monoclinic GePdPt [Cm], As incorporated on the Ge sublattice (As_{Ge}) (next to 4 Pd and 5 Pt), site fraction 1/9 by optB88-vdW => D(E) averaged from about 0.4 eV below to about 0.4 eV above EF 0.220 states/eV per atom
Ta2NbVO10 [Pm], N substituting for O (site 2 of 10), 10% N by PBEsol0 (remark: doubtful: the run may have ended in a false, metastable or unconverged electronic or spin state) => theoretical E_LUMO − E_HOMO 0.000 eV
rhombohedral GaInSeTe [R3m], 2D form, 2 monolayers by PET-MAD-S 1.6+D3(BJ) (machine-learned potential) => cleavage energy Ecl 0.30 J m-2
Al2NP [P3m1], Si substituting for N (site 1 of 3), 1 in 9 by LDA => substitutional energy 3.77 eV
NbC, (001) film, about 9 Å thick, with Hf for the outermost Nb by r²SCAN => workfunction 3.50 eV
monoclinic As₂CrKS₇ [C2], Br incorporated on the S sublattice (Br_{S}) (site 1 of 4), site fraction 1/21 by HSE => theoretical widest DOS gap near the Fermi level EF 0.806 eV, theoretical E_LUMO − E_HOMO 0.279 eV, cell spin magnetic moment 8 μB, maximum local spin moment 2.922 μB
hexagonal thallium monoselenide [P6₃/mmc], (101̄0) surface plane, 13.5 Å thick film by PBE+D3(BJ) => workfunction 4.91 eV
RbLaSi4 [C2221] by PET-OMat-S (machine-learned potential) => bulk modulus 55 GPa